{"formula": "α-cristobalite SiO2(101) with a single-silanol density of 4.9 nm⁻²", "case": "band of the Hf-O stretch of O bonded to Ge and Hf (mixed with the Ge-O stretch of O bonded to Ge and Hf; one mode per cell) at the reacting site after the step Ge-O-H* + HfCl4 → Ge-O-HfCl3* + HCl (earlier: GeCl4 binds at O-H and loses Cl as HCl, then H2O replaces the grafted group's Cl with OH, releasing HCl (three times)), computational cell 1.6 nm² in area", "xc": "DFT (PBEsol)", "remark": "not checked against measurements; the product may have lower forms", "absolute IR intensity A per cell (E-field perpendicular to the surface) [km/mol]": 14}